First-principles data

According to r2SCAN, cuprous sulfate in Fddd has a total magnetic moment per atom of 0.00 μB/atom.
According to r2SCAN, WRh₆Pt₂Zn in P4/mmm has a total magnetic moment per atom of 0.00 μB/atom.
At the HSEsol level, BaSrHg₂O₄ in C2/m shows a total magnetic moment per atom of 0.00 μB/atom.
According to r2SCAN+U, quadruple perovskite CaCu₃Mn₄O₁₂ in Im3̄ has a total magnetic moment per atom of 0.45 μB/atom.
At the r2SCAN level, diantimony pentoxide in Ima2 shows a total magnetic moment per atom of 0.00 μB/atom.
According to r2SCAN, NbCoB in P4/nmm has a total magnetic moment per atom of 0.00 μB/atom.
At the r2SCAN level, Na₂Mo₅O₁₆ in Fmm2 shows a total magnetic moment per atom of 0.00 μB/atom.
At the PBE level, Rb₃Cu₈S₆ in C2/m shows a total magnetic moment per atom of 0.00 μB/atom.
According to r2SCAN+rVV10, ThICl₃ in I2₁2₁2₁ has a total magnetic moment per atom of 0.00 μB/atom.
At the r2SCAN+rVV10 level, LiTl₂RhCl₆ in P3̄m1 shows a total magnetic moment per atom of 0.00 μB/atom.
According to r2SCAN, La3Ni8 in P-4m2 has a total magnetic moment per atom of 0.00 μB/atom.
According to r2SCAN, K2MgPb in Cmcm has a total magnetic moment per atom of 0.00 μB/atom.